a (21̄1̄3)-oriented FeNaO₂ surface [R3] was studied in r2SCAN (remark: may be polar), where its surface energy per unit area equals 0.87 J m⁻².
a (110)-oriented Mn₂CuNaSe₃ surface [Cmcm] was studied in r2SCAN, where its surface energy per unit area equals 0.43 J m⁻².
a (221)-oriented Sc₄O surface [Cmce] was studied in r2SCAN, where its surface energy per unit area equals 1.24 J m⁻².
a (101)-oriented Ga₃MnTi₄ surface [P4/mmm] was studied in r2SCAN, where its surface energy per unit area equals 1.84 J m⁻².
a (202̄1)-oriented Os₂Re₂WC₂ surface [P6₃/mmc] was studied in r2SCAN, where its surface energy per unit area equals 3.67 J m⁻².
a (0001)-oriented Bi₂Ag₃Rb₂Cs surface [R3̄m] was studied in r2SCAN, where its surface energy per unit area equals 0.20 J m⁻².
a (120)-oriented B₂O₃ surface [Pbcn] was studied in r2SCAN, where its surface energy per unit area equals 0.59 J m⁻². When B2O3 (phase not stated) is measured, the mean surface energy is 0.096 J/m² (solid).
a (211)-oriented NiCo₃Fe₄ surface [P4/mmm] was studied in r2SCAN, where its surface energy per unit area equals 2.66 J m⁻².